Computed values

gaseous BMe2(NH2) by PBE0-D3(BJ) -> μ 1.19 D, energy of the highest-lying occupied molecular orbital -8.09 eV, computed E_gap (HOMO-LUMO) 7.84 eV, E_ZPE 275.5 kJ/mol, standard molar entropy at 298 K 307 J/(mol K), harmonic ν̃ of the most intense IR band 553 cm^-1
gas-phase reaction HfCl4 + HOSiH2OSiH2OH → Hf(OSiH2OSiH2OH)Cl3 + HCl, second reactant: a molecular model of a pair of neighbouring silanols; surface modeled: silica by CCSD(T)//ωB97X-D3(BJ) (remark: not checked against measurements; the saddle lies below the separated products; a proton relay through the neighboring OH wasn't searched, and can be far lower; another of the model's groups binds in the highest saddle, which may lie too low; its basis overbinds saddles with such heavy atoms, so the barrier is probably too low) -> Δ‡H at 298 K (singlet PES, referenced to separated reactants) -70.3 kJ/mol
cubic diamond (C), C-vacancy-assisted migration of C-site N, path: the lowest for long-range travel, charge 0 by PBEsol (remark: the same calculation in r2SCAN missed its lab check) -> pressure derivative of the migration barrier, dE_m/dP -1.9 Å³, strain derivative of the migration barrier for biaxial strain in the (001) plane (tensile positive), minimum over orientations 72 meV/%, dE_m/dε for in-plane biaxial strain, (001) plane (ε > 0 in tension, max. over orientations) 112 meV/%, min. dE_m/dε over orientations (uniaxial stress ∥ [110], tensile ε > 0) -113 meV/%, upper limit over orientations of the slope of hopping barrier versus tensile strain, uniaxial loading along [110] 210 meV/%
gas-phase ion-pair formation e⁻ + SiMe(NH2)2 → Si(NH2)2⁺ + CH3⁻ + e⁻ by r2SCAN-D4//ωB97X-D3(BJ) (remark: not checked against measurements) -> thermochemical reaction threshold ΔE(0 K) 9.81 eV
reaction Mo(CH2CHCHCH2)3(g) + 3/2 (CH3)3CNH2(g) → Mo(s) + 3/2 CH3C(CH2)CH3(g) + 3 CH3CHCH2(g) + 3/2 CH3CN(g) by RPBE//rev-vdW-DF2 (remark: this method missed its lab check, putting depositions too far uphill) -> reaction energy from total electronic energies -1.01 eV, Gibbs free energy of reaction at 200 °C and 1 bar partial pressure of each gas -4.60 eV, Gibbs free energy of reaction at 300 °C and 1 bar partial pressure of each gas -5.29 eV, Gibbs free energy of reaction at 400 °C and 1 bar partial pressure of each gas -5.96 eV
otherwise H-saturated Si(001)(2×1), reaction CH3* + H* → CH4(g) (recombinative desorption) at the two atoms of one dimer (Si-CH3 and Si-H), 2.36 nm² surface cell by transition-state theory on RPBE//r2SCAN+rVV10 (remark: r2SCAN+rVV10 missed its lab check on barriers) -> log10 of the rate constant in s⁻¹ at 400 °C -6.9, log10 of the rate constant in s⁻¹ at 600 °C -2.2, log10 of the rate constant in s⁻¹ at 800 °C 0.8, log10 of the rate constant in s⁻¹ at 1000 °C 2.8
Ni3Si (Pm-3m), F trapped at a vacancy of Ni, F next to 1 Si and 2 Ni by r2SCAN+rVV10 on rescaled r2SCAN geometries (remark: not checked against measurements) -> Eb of interstitial F to the vacancy (no ZPE, Eb > 0 for attraction) 2.33 eV, energy released when the vacancy captures an interstitial F atom (positive if exothermic, with r²SCAN zero-point correction) 2.35 eV
α-quartz O2Si (P3_221, No. 154), B-for-Si substitution, charge -1, C2 symmetry, local vibrational mode: the highest of 2, in a phonon gap by r2SCAN (remark: its lab check passed, but had no case like this; may lie within the host's longitudinal optical band) -> Δω_harm (¹¹B→¹⁰B at defect B) 29.0 cm^-1
amorphous multicomponent oxide with In, Ga and Zn cations in a mole ratio of 2:3:1, Ga atom (bonded to 4 O; 3.42 Å from the defect) at an O vacancy holding one H (charge -1; as H on metal; the missing O was bonded to 2 In, 1 Ga and 1 Zn; nearest metals In at 1.5 Å, In at 1.8 Å, In at 2.6 Å, In at 2.8 Å and Ga at 3.4 Å) by LAK on r2SCAN geometries (remark: such values missed their lab check; a learned potential made the glass; metals trap two of the electrons, and in HSE06 such forms are almost never as stable as charge +1; the sign means little, as η is near 1) -> ⁷¹Ga quadrupolar coupling constant C_Q -14.7 MHz
reaction Rh(EtCp)(cod)* → Rh(cyclo[CH2CH2CHCHCH2CHCHCH])(EtCp)* + H* on Rh(111), cod: 1,5-cyclooctadiene by harmonic transition-state theory on optB88-vdW//rev-vdW-DF2 (remark: the same calculation in rev-vdW-DF2 missed its lab check on barriers) -> base-10 logarithm of the forward reaction rate constant in s⁻¹ at 200 °C 7.0, base-10 logarithm of the forward reaction rate constant in s⁻¹ at 300 °C 8.0, base-10 logarithm of the forward reaction rate constant in s⁻¹ at 400 °C 8.7, common logarithm of the rate constant of the back reaction in s⁻¹ per site, at 300 °C and unit coverages -6.4, log10 of the reactive uptake coefficient per gas-surface collision at T = 300 °C 0.0
ring species CH(SiI2)CHCHCHCH adsorbed on TiSi(210) with Si as the outermost layer (b axis shortest, a axis longest) by rev-vdW-DF2 (remark: this method missed its lab check; some starts fell apart, so it may be short-lived) -> ΔE_form (ref. HI(g), SiH4(g), CH4(g), H2(g)) 1.88 eV
the reaction AlF3* → AlF2* + F* on Al-terminated Al3Ta(110) by harmonic transition-state theory on r2SCAN+rVV10//rev-vdW-DF2 (remark: the same calculation in rev-vdW-DF2 missed its lab check on barriers) -> base-10 logarithm of the forward reaction rate constant in s⁻¹ at 200 °C 3.9, base-10 logarithm of the forward reaction rate constant in s⁻¹ at 300 °C 5.7, base-10 logarithm of the forward reaction rate constant in s⁻¹ at 400 °C 6.8, common logarithm of the rate constant of the back reaction in s⁻¹ per site, at 300 °C and unit coverages 13.1, log10 of the reactive uptake coefficient per gas-surface collision at T = 300 °C 0.0
NbO (Pm-3m, No. 221) by optB88-vdW//rev-vdW-DF2 (remark: not checked against measurements; has imaginary modes) -> ΔHf(298 K) from Nb(s) and O2(g, 1 bar), harmonic approximation -2.229 eV atom⁻¹
Si(CH3)(OH)2-NHSiH3(aq), reactant state, dash marks the bond to be attacked by ωB97M-V/SMD//B3LYP-D4 -> Si(central)–N(leaving) Wiberg index 0.78, charge of the central Si in Knizia's intrinsic atomic orbital scheme 1.80 e, partial charge on the leaving nitrogen from intrinsic atomic orbital analysis -1.21 e, highest occupied orbital eigenvalue εH -9.726 eV, LUMO energy (may be a diffuse state) 0.770 eV
the aqueous equilibrium [Ni(C6H5N3)(H2O)5]²⁺ ⇌ [Ni(C6H4N3)(H2O)5]⁺ + H⁺, ligand, in any protonation state: benzotriazole by ωB97M-V/SMD//B3LYP-D4 with no outer waters and a literature proton hydration energy (remark: this method missed its lab check; the method's mean absolute error on like measurements is 4.1 log units) -> −log₁₀ Ka (T = 25 °C) 5.0, standard Gibbs free energy change for the reaction at 25 °C 28.8 kJ/mol
MgO (Fm-3m), Fe on Mg's site, with the pure elements as reservoirs by rev-vdW-DF2 with HSE06 band edges (remark: not checked against measurements) -> defect formation enthalpy with the Fermi energy at midgap 4.24 eV, stable charge state q at midgap EF 0.00 e
cubic Sc2O3 (Ia-3), interstitial H, in its lowest form at each charge by DD-r2SCAN (remark: not checked against measurements) -> lowest eigenvalue of the elastic dipole tensor in charge state -1, with the Fermi level at the VBM (positive for lattice expansion) 2.5 eV, middle of the three eigenvalues of the elastic dipole P, charge state q = -1, Fermi level pinned at the VBM, P > 0 for expansion 5.2 eV, maximum principal elastic dipole, charge -1, EF − E_VBM = 0 (positive for expansion) 5.2 eV
monoclinic HfO2 (P2_1/c, No. 14), N-for-O substitution, 3-fold Hf-coordinated O site, mean distance 2.08 Å, total magnetic moment 0 μB for q = +3 and 1 μB for q = +2, metastable configuration for q = +2 by HISS (remark: one charge is never the lowest (negative U); a lower electronic state was found; such values missed their lab check) -> vertical emission energy for radiative electron capture at charge state +3 0.32 eV
Pd2Si (P-62m, No. 189), antisite disorder, long-range atomic order 0.50, ordered limit 1, random limit 0 by r2SCAN on PBEsol geometries (remark: the lattice partly rebuilt itself on relaxing; a cell changed shape, which a film might not allow) -> approximate percentage of the projected density of states at EF on Si atoms 13 %, approximate percentage of the projected density of states at EF on Pd atoms 87 %
antipolar orthorhombic (Pbca) ZrO2 with Sr on 6.25% of the cation sites and compensating vacancies on 3.12% of the O sites, with the dopants filling adjacent cation planes in turn, normal to the polar phase's c axis, Zr30Sr2O62 supercell, cell shape and volume relaxed to zero stress by r2SCAN+rVV10 -> ECN(Sr) 6.4, mean bond length of strontium atoms 2.458 angstrom, ECN(Zr) 6.6, mean bond length of zirconium atoms 2.142 angstrom, ECN(O) 3.3, mean bond length of oxygen atoms 2.145 angstrom
the asymmetric 64° grain boundary (8 -9 1 12)/(3 2 -5 -18) in hcp Ru by r2SCAN -> ΔV/A 0.28 angstrom, smallest distance between two Ru atoms 2.32 angstrom
neutral Mg atom interacting with a neutral Zr atom in vacuum, lowest-energy state found, μ > 0 for Zr(δ+) polarity by scalar-relativistic r2SCAN -> dipole moment at a separation of 1.8 Å 2.29 D, dipole moment at a separation of 2 Å 2.65 D, dipole moment at a separation of 2.2 Å 1.66 D, dipole moment at a separation of 2.4 Å 0.48 D, dipole moment at a separation of 2.6 Å 0.39 D
amorphous InGaZnO4, O atom (bonded to 1 In, 1 Ga and 1 Zn; to 1 In, 1 Ga and 2 Zn without the defect; 2.66 Å from the defect) at an O vacancy holding one H (charge +1; as H on metal; the missing O was bonded to 1 In, 1 Ga and 1 Zn; nearest metals Ga at 1.7 Å, Zn at 2.1 Å, In at 2.3 Å, Zn at 2.8 Å and Zn at 3.0 Å) by r2SCAN (remark: such values missed their lab check; a learned potential made the glass; the sign means little, as η is near 1) -> C_Q(¹⁷O) 2.61 MHz, electric-field-gradient (EFG) asymmetry η 0.92
aqueous-phase Si–C scission by HF in the Si(OH)3-CH2SiH3 cluster model of SiC or SiCO, with 3 extra water molecules treated explicitly, 1 mol L⁻¹ etchant, via a dissociative pathway by PBE0-D3(BJ)/SMD//B3LYP-D4 (remark: this method missed its lab check) -> Gibbs free energy of the reactant complex relative to the separated reactants at 25 °C 11.7 kJ/mol, free energy of TS1 (H transfer) relative to isolated reactants at 25 °C 148.8 kJ/mol, Gibbs energy at 25 °C of intermediate 1 (bond not yet cleaved) with respect to the infinitely separated reactants 148.7 kJ/mol, G_rel of Int2 (bond cleaved without replacement, T = 25 °C, isolated reactants as zero) 110.8 kJ/mol, free energy of the product complex with respect to the isolated reactants at 25 °C -74.6 kJ/mol